DFT results

Within r2SCAN with spin–orbit coupling, Co3 Mn1 (I4/mmm) is found to have an orbital magnetic moment of manganese with spins along c of 0.013 Bohr magnetons and an orbital moment μ_L of Mn for spins parallel to the a axis of 0.016 Bohr magnetons.
B1 C1 Co1 Y1 (P4/nmm) was studied in r2SCAN with spin–orbit coupling, where its orbital magnetic moment of yttrium with spins along c equals 0.000 Bohr magnetons, its orbital magnetic moment of cobalt with spins along c equals 0.058 Bohr magnetons and its orbital moment μ_L of Y for spins parallel to the a axis equals -0.003 Bohr magnetons.
C1 Fe1 Y1 (Imma) was studied in r2SCAN with spin–orbit coupling, where its orbital magnetic moment of yttrium with spins along c equals -0.026 Bohr magnetons and its orbital moment μ_L of Fe for spins parallel to the a axis equals 0.048 Bohr magnetons.
Fe1 Ir4 Rh1 (Pmmm) was studied in r2SCAN with spin–orbit coupling, where its μ_orb of Fe (spins ∥ b) equals 0.093 Bohr magnetons and its orbital magnetic moment of rhodium with spins along c equals -0.015 Bohr magnetons.